r²SCAN gives U$_4$Ir$_4$TlIn (space group P4/m, no. 83) (+2.25% biaxial strain parallel to (001), zero out-of-plane strain) a magnetic moment per atom of 0.81 μB/atom.
r²SCAN gives IrCo$_3$Ni (space group Imm2, no. 44) (+2% biaxial strain parallel to (010), zero out-of-plane strain) a magnetic moment per atom of 0.00 μB/atom.
optB88-vdW gives Fe$_2$GaC (space group P6$_3$/mmc, no. 194) (remark: not the ground state) a magnetic moment per atom of 0.59 μB/atom.
DFT-LDA gives ZrVS$_3$Se (space group Pm, no. 6) (uniaxially strained by +1.5% along [010]) a magnetic moment per atom of 0.17 μB/atom.
TM gives Mn$_2$Ir$_5$Rh$_5$ (space group Pmmm, no. 47) (+4.5% shear deformation between [010] and [100]) a magnetic moment per atom of 0.34 μB/atom.
mBJ predicts that CuMnO$_2$ (space group P$\bar{1}$, no. 2) has a magnetic moment per atom of 0.00 μB/atom.
r²SCAN predicts that Ni$_6$Al (space group R$\bar{3}$, no. 148) has a magnetic moment per atom of 0.33 μB/atom.
GGA-PBEsol predicts that FePt$_2$Ni (space group P4/mmm, no. 123) (uniaxially strained by +1% along [100]) has a magnetic moment per atom of 1.17 μB/atom.
GGA-PBEsol predicts that Mn$_3$FeCo$_2$Ni$_6$ (space group Pmm2, no. 25) (biaxially strained by -1% in the (001) plane) has a magnetic moment per atom of 1.28 μB/atom.
GGA-PBEsol predicts that RuCo (space group Pmma) has a magnetic moment per atom of 0.29 μB/atom.
PBEsol+U predicts that SrMn$_3$O$_4$ (space group Cmmm, no. 65) has a magnetic moment per atom of 1.68 μB/atom.
HSE gives Mn$_3$Ir (space group Pm$\bar{3}$m, no. 221) a magnetic moment per atom of 3.34 μB/atom.
GGA-PBEsol predicts that cubic SrVO$_3$ (remark: doubtful) has a magnetic moment per atom of 0.06 μB/atom.
HSEsol predicts that KRhAu$_3$C$_6$N$_6$ (space group P312, no. 149) has a magnetic moment per atom of 0.05 μB/atom.
GGA-PBEsol gives tetrataenite (NiFe) (uniaxially strained by +3% along [100], zero transverse strain) (remark: not the ground state) a magnetic moment per atom of 0.00 μB/atom. When unstrained Fe0.5Ni0.5 (alloy, Fm-3m) is measured, the saturation moment per atom is 1.56 μB (single crystal, 300 K, disordered, volume magnetization).
GGA-PBEsol gives VFe$_2$Pd$_6$ (space group Fmmm, no. 69) (uniaxially strained by -3% along [001], zero transverse strain) (remark: doubtful) a magnetic moment per atom of 0.59 μB/atom.
GGA-PBEsol gives ScNi$_3$Si$_2$ (space group P6/mmm, no. 191) (lattice parameters set to YNi$_3$Si$_2$ values) a magnetic moment per atom of 0.00 μB/atom.
r2SCAN+SOC predicts that Rh$_5$Fe (space group P4/mmm, no. 123) (remark: not the ground state) has a magnetic moment per atom of 0.54 μB/atom.
GGA-PBEsol gives CsKMnCl$_4$Br$_2$ (space group I$\bar{4}$m2, no. 119) a magnetic moment per atom of 0.33 μB/atom.
GGA-PBEsol predicts that MnAuCoGe (space group F$\bar{4}$3m, no. 216) has a magnetic moment per atom of 1.20 μB/atom.
GGA-PBEsol predicts that AgFeIr$_2$ (space group Fm$\bar{3}$m, no. 225) has a magnetic moment per atom of 0.85 μB/atom.
HSE gives Co$_2$NiSn (space group P4/mmm, no. 123) a magnetic moment per atom of 0.83 μB/atom.
DFT-LDA gives cubic ZrCuF$_6$ (space group Fm$\bar{3}$m, no. 225) a magnetic moment per atom of 0.12 μB/atom.
HSEsol gives NaHoO$_2$ (space group R$\bar{3}$m, no. 166) a magnetic moment per atom of 1.00 μB/atom.